DFT results

[r2SCAN] NaEuMnH6 (F-43m, No. 216): site-resolved magnetic moment (Eu) = 6.61 μ_B, site-resolved magnetic moment (Mn) = -1.40 μ_B
[r2SCAN+U+rVV10] TlCrGe2Cl8 (P-3, No. 147): site-resolved magnetic moment (Cr) = 2.71 μ_B
[r2SCAN] MnZn2Ga (P4/mmm, No. 123): site-resolved magnetic moment (Mn) = 3.42 μ_B, site-resolved magnetic moment (Zn) = -0.07 μ_B, site-resolved magnetic moment (Ga) = -0.11 μ_B
[r2SCAN] Fe5Ge (P-3m1, No. 164): site-resolved magnetic moment (Ge) = -0.07 μ_B
[r2SCAN] Sc2MnPd5 (Pbam): site-resolved magnetic moment (Mn) = 4.12 μ_B
[r2SCAN+rVV10] Cs5P2Br2 (Cmce): site-resolved magnetic moment (P) = 0.14 μ_B
[r2SCAN] YbYGe2O7 (C2, No. 5): site-resolved magnetic moment (Yb) = 0.95 μ_B
[r2SCAN] Rb6PaO6 (R-3, No. 148): site-resolved magnetic moment (Pa) = 0.06 μ_B, site-resolved magnetic moment (O) = 0.15 μ_B
[r2SCAN+rVV10] KTl2ReCl8 (P2/m, No. 10): site-resolved magnetic moment (Tl) = -0.04 μ_B, site-resolved magnetic moment (Re) = 1.41 μ_B
[r2SCAN] HfRh2Au (P4/mmm, No. 123): site-resolved magnetic moment (Hf) = -0.04 μ_B, site-resolved magnetic moment (Rh) = 0.23 μ_B, site-resolved magnetic moment (Au) = 0.06 μ_B
[r2SCAN] HfFe4In (F-43m): site-resolved magnetic moment (Hf) = -0.56 μ_B, site-resolved magnetic moment (Fe) = 2.56 μ_B, site-resolved magnetic moment (In) = -0.09 μ_B
[r2SCAN+U+rVV10] Tl2MoOF5 (I4mm): site-resolved magnetic moment (Mo) = 0.46 μ_B, site-resolved magnetic moment (O) = -0.09 μ_B
[r2SCAN+U] Rb2GaVF6 (R-3m): site-resolved magnetic moment (V) = 1.54 μ_B
[r2SCAN] ZrNb2Ru3 (P4/mmm, No. 123): site-resolved magnetic moment (Zr) = -0.04 μ_B
[r2SCAN] PbPa2NpO8 (I-4m2): site-resolved magnetic moment (Np) = 2.67 μ_B
[r2SCAN] Na2NpF8 (I4/mmm, No. 139): site-resolved magnetic moment (Np) = 0.94 μ_B